Simulation summary

With PBE+D3, we obtain for a sheet of GaTe (two layers, parallel, Te over Ga) a VBM depth below vacuum of 4.93 eV.